DFT results

## CoNi3Se2S2 in Cmm2, #35, (1,1) superlattice
PET-OMat-S (machine-learned potential) results
G_Hill: 16.29 GPa
VRH Young's modulus: 42.96 GPa
highest Γ-point phonon frequency of the simulation cell: 334.7 cm-1
Poisson's ratio (Voigt–Reuss–Hill average): 0.319
longitudinal wave velocity of the polycrystalline aggregate: 3.397 km/s
shear sound speed (polycrystalline): 1.753 km/s